DFT results

Task: estimate the HSE06 hybrid DFT result for a neutral Au-on-Zn antisite in Mg2Sc2Au3Zn (space group P-4m2) (32-atom cell, from the pure elements) (remark: doubtful: it includes the strain energy of another functional's geometry).
Answer: E_f -0.85 eV

Q: What does N12 give for the neutral copper interstitial (Cu(i)) in niobium vanadium iodide (NbVI6) (space group P-31m, no. 162) (24-atom host supercell, chemical potentials taken from the elemental phases) (remark: doubtful: it includes the strain energy of another functional's geometry)?
A: The E_f is 1.23 eV.

Q: What does N12 give for the neutral platinum vacancy (V(Pt)) in platinum gallium silicide (Pt6Ga8Si) (space group R-3, no. 148) (30-atom host supercell, chemical potentials taken from the elemental phases) (remark: doubtful: it includes the strain energy of another functional's geometry)?
A: The E_f is 2.18 eV.

Q: What does HSE06+D3(BJ) give for the neutral tantalum vacancy (V(Ta)) (next to 4 S and 2 Se) in Mo1 S6 Se2 Ta3 (space group Imm2, no. 44) (24-atom host supercell, chemical potentials taken from the elemental phases) (remark: doubtful: it includes the strain energy of another functional's geometry)?
A: The E_f is 7.00 eV.

Q: What does HSE06 hybrid DFT give for the neutral platinum vacancy (V(Pt)) (site 1 of 4) in calcium platinum gallium phosphide (Ca2Pt7GaP3) (space group I-4m2, no. 119) (26-atom host supercell, chemical potentials taken from the elemental phases) (remark: doubtful: it includes the strain energy of another functional's geometry)?
A: The E_f is 1.51 eV.

Task: estimate the r2SCAN+D3(BJ) result for the neutral phosphorus vacancy (V(P)) (next to 4 In) in As1 Ga1 In3 P3 (space group Amm2, no. 38) (32-atom host supercell, chemical potentials taken from the elemental phases).
Answer: E_f 2.59 eV

Q: What does GGA-PBEsol give for the neutral cobalt vacancy (V(Co)) in intermetallic W2CoPt (space group I4/mmm, no. 139) (36-atom host supercell, chemical potentials taken from the elemental phases)?
A: The E_f is 2.62 eV.

Task: estimate the r2SCAN meta-GGA result for the neutral boron interstitial (B(i)) in intermetallic Rh8Al (space group I4/mmm, no. 139) (27-atom host supercell, Rh-rich regime).
Answer: E_f -0.11 eV

Q: What does GGA-PBEsol give for neutral titanium on the copper site (Ti(Cu)) in intermetallic TiPdCuIn (space group F-43m, no. 216) (32-atom host supercell, chemical potentials taken from the elemental phases)?
A: The E_f is 0.14 eV.

Task: estimate the HSE06 hybrid DFT result for a neutral O vacancy in Mg2GeO4 (space group Fddd) (28-atom cell, from the pure elements) (remark: doubtful: it includes the strain energy of another functional's geometry).
Answer: E_f 3.64 eV

Task: estimate the MACE-MPA-0+D3(BJ) (machine-learned potential) result for the neutral cadmium vacancy (V(Cd)) in magnesium cadmium zinc telluride (Mg3Cd2ZnTe6) (space group P-4m2, no. 115) (48-atom host supercell, chemical potentials taken from the elemental phases).
Answer: E_f 1.57 eV

Q: What does HSE06 hybrid DFT give for the neutral nitrogen vacancy (V(N)) (next to 3 Mg and 3 Mo) in magnesium zinc molybdenum nitride (MgZnMo2N4) (space group P-3m1, no. 164) (32-atom host supercell, chemical potentials taken from the elemental phases) (remark: doubtful: it includes the strain energy of another functional's geometry)?
A: The E_f is 3.53 eV.

Q: What does r2SCAN+D3(BJ) give for the neutral magnesium vacancy (V(Mg)) in intermetallic MgRhPdGa (space group F-43m, no. 216) (32-atom host supercell, chemical potentials taken from the elemental phases)?
A: The E_f is 1.72 eV.

Q: What does HSE06 hybrid DFT give for the neutral boron vacancy (V(B)) (site 2 of 6) in As1 B8 N3 P4 (space group Pmm2, no. 25) (64-atom host supercell, chemical potentials taken from the elemental phases) (remark: doubtful: it includes the strain energy of another functional's geometry)?
A: The E_f is 2.86 eV.

Task: estimate the r2SCAN+rVV10 result for a neutral Te vacancy (site 3 of 5) in Pb2Sn8Se5Te5 (space group P1) (40-atom cell, from the pure elements) (remark: doubtful: it includes the strain energy of another functional's geometry).
Answer: E_f 2.06 eV

Q: What does HSE06 hybrid DFT give for the neutral sulfur vacancy (V(S)) (site 3 of 3) in lanthanum cadmium aluminum sulfide (La3CdAlS7) (space group P63, no. 173) (24-atom host supercell, chemical potentials taken from the elemental phases)?
A: The E_f is 3.83 eV.

Task: estimate the r2SCAN meta-GGA result for the neutral tungsten vacancy (V(W)) (4-fold site) in tungsten boride (W3B2) (space group P4/mbm, no. 127) (30-atom host supercell, W-rich regime).
Answer: E_f 0.91 eV

Q: What does GGA-PBEsol give for neutral germanium on the titanium site (Ge(Ti)) in hafnium titanium germanide (HfTiGe) (space group P4/nmm, no. 129) (24-atom host supercell, chemical potentials taken from the elemental phases)?
A: The E_f is 0.32 eV.

Q: What does r2SCAN meta-GGA give for the neutral nitrogen vacancy (V(N)) (next to 3 Y and 1 Zn) in Ge1 N8 Y6 Zn1 (space group P-42m, no. 111) (32-atom host supercell, chemical potentials taken from the elemental phases)?
A: The E_f is 2.51 eV.

Q: What does r2SCAN meta-GGA give for neutral aluminum on the manganese site (Al(Mn)) in manganese chromium aluminum sulfide (Mn2Cr3AlS8) (space group R-3m, no. 166) (28-atom host supercell, chemical potentials taken from the elemental phases)?
A: The E_f is 0.27 eV.

Task: estimate the MACE-MPA-0 (machine-learned potential) result for the neutral tin vacancy (V(Sn)) in intermetallic FeCoSn4 (space group I422, no. 97) (24-atom host supercell, chemical potentials taken from the elemental phases).
Answer: E_f 1.10 eV

Task: estimate the PET-OMat-S (machine-learned potential) result for a neutral Ti-on-Sb antisite in Ti4SiC2Sb (space group P-6m2) (32-atom cell, from the pure elements).
Answer: E_f 0.17 eV

Task: estimate the HSE06 hybrid DFT result for neutral ruthenium on the molybdenum site (Ru(Mo)) (next to 2 C and 1 N) in C1 Mo2 N1 Ru2 (space group Pm, no. 6) (36-atom host supercell, chemical potentials taken from the elemental phases) (remark: doubtful: it includes the strain energy of another functional's geometry).
Answer: E_f 0.89 eV

Task: estimate the r2SCAN meta-GGA result for the neutral sulfur vacancy (V(S)) in sodium gold sulfide (NaAuS) (space group P63/mmc, no. 194) (24-atom host supercell, chemical potentials taken from the elemental phases) (remark: doubtful: the cell's symmetry or starting geometry may have kept it from a lower structure).
Answer: E_f 1.83 eV